First-principles data

r²SCAN predicts that a regular Si atom (as a self-trapping site) near the interface of HfO2/SiO2 on Si(110) (0.2 Å into the amorphous HfO2 from interface 3, the second interface of SiO2 with HfO2, at a site bonded to 4 O, Fermi level at the VBM of Si) (remark: one site in one model; not checked against measurements) has an energy to form charge state 0 from the neutral as-built site of 0.00 eV.

HISS predicts that a regular Ge-Si bond near the SiO2/Ge(001) interface (0.2 Å into the amorphous SiO2 from interface 2, at a site bonded to 2 Ge + 1 O + 1 Si, Fermi level at the VBM of Ge) (remark: one site in one model; a lower state of another sort isn't counted; not checked against measurements) has an energy to form charge state 0 from the neutral as-built site of 0.00 eV.

HSE06 predicts that a regular Si atom (as a self-trapping site) near the interface of SiO2 on Si3N4 (5.4 Å into the amorphous Si3N4 from interface 1, at a site bonded to 4 N, Fermi level at the VBM of amorphous Si3N4) (remark: one site in one model; the carrier is trapped on other atoms nearby; not converged with the cell's size; not checked against measurements) has an energy to form charge state -2 from the neutral as-built site of 7.35 eV.

HISS predicts that a regular O atom (as a self-trapping site) near the interface of amorphous Al2O3 on amorphous InGa3Zn2O8 (0.1 Å into the amorphous InGa3Zn2O8 from interface 1, at a site bonded to 1 Al + 1 Ga, Fermi level at the VBM of amorphous InGa3Zn2O8) (remark: one site in one model; not checked against measurements) has an energy to form charge state 0 from the neutral as-built site of 0.00 eV.